ilmenite-type CuVO3 (space group R-3) by r2SCAN meta-GGA → gap slope with pressure -3.0 meV/GPa, calculated gap slope with log volume 0.49 eV, calculated least direct gap slope with log volume 0.72 eV, hydrostatic bulk modulus 164 GPa
CsRbBeF4 (space group P21/m) by r2SCAN meta-GGA → gap slope with pressure 252 meV/GPa, calculated gap slope with log volume -5.23 eV, calculated least direct gap slope with log volume -5.42 eV, hydrostatic bulk modulus 20.7 GPa
zinc(II) selenide (ZnSe) (space group R3m) by r2SCAN meta-GGA → gap slope with pressure 65.9 meV/GPa, calculated gap slope with log volume -4.29 eV, calculated least direct gap slope with log volume -4.29 eV, hydrostatic bulk modulus 65.1 GPa; vs experiment: ZnSe (F-43m): pressure slope of the gap = 70 meV/GPa (direct gap E0), bulk modulus = 64.57 GPa
praseodymium borate (PrBO3) (space group Pnma) by r2SCAN meta-GGA (remark: 4f levels left out) → gap slope with pressure 23.2 meV/GPa, calculated gap slope with log volume -2.70 eV, calculated least direct gap slope with log volume -2.70 eV, hydrostatic bulk modulus 116 GPa
Bi2ZnCrO6 (space group Cm) by r²SCAN+U → gap slope with pressure -1.4 meV/GPa, calculated gap slope with log volume 0.12 eV, calculated least direct gap slope with log volume 0.64 eV, log moment slope with log volume 0.13, hydrostatic bulk modulus 87.0 GPa
SrIn2CrF8 (space group P-1) by r²SCAN+U → gap slope with pressure 69.9 meV/GPa, calculated gap slope with log volume -2.17 eV, calculated least direct gap slope with log volume -2.17 eV, log moment slope with log volume 0.00, hydrostatic bulk modulus 31.0 GPa
C2HN3 (space group Cmc21) by r2SCAN meta-GGA → gap slope with pressure -2.2 meV/GPa, calculated gap slope with log volume 0.60 eV, calculated least direct gap slope with log volume 1.69 eV, hydrostatic bulk modulus 273 GPa; vs experiment: bulk modulus = 258 GPa (defect wurtzite)
C4H14Br2N2NiO6 (space group P21/c) by r²SCAN+U+rVV10 → gap slope with pressure 20.7 meV/GPa, calculated gap slope with log volume -0.54 eV, log moment slope with log volume -0.02, hydrostatic bulk modulus 26.1 GPa
tetragonal strontium magnesium tungstate by r2SCAN meta-GGA → gap slope with pressure 10.9 meV/GPa, calculated gap slope with log volume -1.57 eV, calculated least direct gap slope with log volume -1.57 eV, hydrostatic bulk modulus 144 GPa
Cs2Rb2IrO4 (space group C2/m) by r2SCAN meta-GGA → gap slope with pressure -25.6 meV/GPa, calculated gap slope with log volume 0.63 eV, calculated least direct gap slope with log volume 0.54 eV, log moment slope with log volume 0.06, hydrostatic bulk modulus 24.7 GPa
Tl2CuMnCl6 (space group I4/m) by r²SCAN+U → gap slope with pressure -186 meV/GPa, calculated gap slope with log volume 5.45 eV, calculated least direct gap slope with log volume 3.82 eV, log moment slope with log volume 0.23, hydrostatic bulk modulus 29.3 GPa
Ca2PtO4 (space group Cmmm) by r2SCAN meta-GGA → gap slope with pressure 7.5 meV/GPa, calculated gap slope with log volume -0.78 eV, calculated least direct gap slope with log volume -1.54 eV, hydrostatic bulk modulus 105 GPa
Mg3FeAl12Si4O24(BO3)4 (space group Pm) by r²SCAN+U → gap slope with pressure -5.5 meV/GPa, calculated gap slope with log volume 0.83 eV, calculated least direct gap slope with log volume 0.83 eV, log moment slope with log volume 0.00, hydrostatic bulk modulus 150 GPa
C14H14N4O4 (space group P-1) by r²SCAN+rVV10 → gap slope with pressure -42.5 meV/GPa, calculated gap slope with log volume 0.59 eV, calculated least direct gap slope with log volume 0.50 eV, hydrostatic bulk modulus 13.8 GPa
C6H4Ag2N8 (space group Pna21) by r²SCAN+rVV10 → gap slope with pressure -83.7 meV/GPa, calculated gap slope with log volume 1.91 eV, calculated least direct gap slope with log volume 2.14 eV, hydrostatic bulk modulus 22.8 GPa
V2Se3 (space group C2/m) by r²SCAN+rVV10 → gap slope with pressure -41.6 meV/GPa, calculated gap slope with log volume 1.30 eV, calculated least direct gap slope with log volume 0.59 eV, log moment slope with log volume 1.22, hydrostatic bulk modulus 31.3 GPa
La4N2S3 (space group C2/m) by r²SCAN+rVV10 → gap slope with pressure -40.4 meV/GPa, calculated gap slope with log volume 2.08 eV, calculated least direct gap slope with log volume 2.32 eV, hydrostatic bulk modulus 51.6 GPa
SrCo2(AsO4)2 (space group P-1) by r²SCAN+U → gap slope with pressure 8.8 meV/GPa, calculated gap slope with log volume -0.59 eV, calculated least direct gap slope with log volume -0.46 eV, log moment slope with log volume 0.05, hydrostatic bulk modulus 67.3 GPa
lead(IV) oxide (PbO2) (space group P21/m) by r²SCAN+rVV10 → gap slope with pressure -89.9 meV/GPa, calculated gap slope with log volume 1.62 eV, calculated least direct gap slope with log volume 1.42 eV, log moment slope with log volume 0.09, hydrostatic bulk modulus 18.1 GPa; vs experiment: PbO2 (P42/mnm): bulk modulus = 170 GPa
C3H5N4NaO6 (space group P21/c) by r²SCAN+rVV10 → gap slope with pressure -209 meV/GPa, calculated gap slope with log volume 4.16 eV, calculated least direct gap slope with log volume 4.80 eV, hydrostatic bulk modulus 20.0 GPa
YbNiO3 (space group P21/c) by r²SCAN+U → gap slope with pressure 2.9 meV/GPa, calculated gap slope with log volume -0.57 eV, calculated least direct gap slope with log volume -0.71 eV, log moment slope with log volume 0.80, hydrostatic bulk modulus 195 GPa
Mg2NiO3 (space group P-3m1) by r²SCAN+U → gap slope with pressure 7.8 meV/GPa, calculated gap slope with log volume -1.41 eV, log moment slope with log volume -0.01, hydrostatic bulk modulus 181 GPa
Pb2NbO2(SeO3)2Cl (space group P21) by r2SCAN meta-GGA → gap slope with pressure -25.2 meV/GPa, calculated gap slope with log volume 0.84 eV, calculated least direct gap slope with log volume 0.91 eV, hydrostatic bulk modulus 33.2 GPa
Sr3Fe2MoO9 (space group C2/m) by r²SCAN+U → gap slope with pressure -18.9 meV/GPa, calculated gap slope with log volume 3.01 eV, calculated least direct gap slope with log volume 3.01 eV, log moment slope with log volume 0.09, hydrostatic bulk modulus 159 GPa